## tin on the zinc site near the interface of a-Al2O3 on a-InGaZn4O7, distance to interface 2 = 2.7 Å, in a-InGaZn4O7, O coordination number 4
HSE results
remark: one site in one model; the glass itself may hold the carrier; not converged with the cell's size; this method missed its lab check
ε(+2/0) − E_VBM, a-InGaZn4O7: 2.33 eV
EC − Et (+2/0, a-InGaZn4O7): 0.14 eV
ε(+2/0) − E_VBM, a-Al2O3: 2.51 eV
EC − Et (+2/0, a-Al2O3): 2.93 eV

## Al [Fm-3m, #225], interstitial O paired with F sitting off-centre in the Al vacancy, 2.66 Å pair in a 108-site cell, first shells of 3 Al for F and 4 Al for O, 1 host atom common to both
RPBE on rescaled r2SCAN geometries results
remark: not checked against measurements; may include binding to the vacancy beside F; the interaction reaches far, so further shells and periodic images may matter
E_bind (> 0 attractive, < 0 repulsive): 0.216 eV